We ran r²SCAN+rVV10 on BaCa2MgCl8 (P2/m, no. 10) and found that its n-type DOS effective mass is 0.58 m_e, its conduction-band effective DOS at 300 K is 1.1e+19 cm⁻³, its gap to the next-higher conduction band is 0.41 eV, its hole effective mass m_p* is 6.2 m_e, its m*_DOS,h is 9.1 m_e and its valence-band effective DOS at 300 K is 6.9e+20 cm⁻³.

When RaIn2Te4 (I422, no. 97) is calculated with r²SCAN+rVV10, the n-type DOS effective mass is 0.26 m_e, the conduction-band effective DOS at 300 K is 3.3e+18 cm⁻³, the gap to the next-higher conduction band is 1.93 eV, the hole effective mass m_p* is 0.76 m_e, the m*_DOS,h is 1.1 m_e and the valence-band effective DOS at 300 K is 2.9e+19 cm⁻³.

We ran r²SCAN+rVV10 on C22H30Cl4N8Pd (P-1, no. 2) and found that its n-type DOS effective mass is 17 m_e, its conduction-band effective DOS at 300 K is 1.8e+21 cm⁻³, its gap to the next-higher conduction band is 1.36 eV, its m*_DOS,h is 16 m_e, its valence-band effective DOS at 300 K is 1.7e+21 cm⁻³ and its energy separation between the two highest valence bands is 0.04 eV.

We ran r²SCAN+rVV10 on Rb2OsO2Br4 (I4/mmm, no. 139) and found that its n-type DOS effective mass is 2.4 m_e, its conduction-band effective DOS at 300 K is 9.1e+19 cm⁻³, its gap to the next-higher conduction band is 0.10 eV, its hole effective mass m_p* is 2.3 m_e, its m*_DOS,h is 5.5 m_e and its valence-band effective DOS at 300 K is 3.2e+20 cm⁻³.